First-principles data

Compound & Space group & Case & Method & Remark & Calculated minimum direct band gap [eV] \\
\hline
Zr₂SnS₂Se₄ & No. 156 & uniaxial strain ε = -2.4% along [112̄0] & r²SCAN+rVV10 & - & 0.941 \\
ordered InP₀.₅As₀.₅ & No. 31 & - & PBEsol & doubtful: the gap is so narrow that the bands may be crossed or inverted & 0.037 \\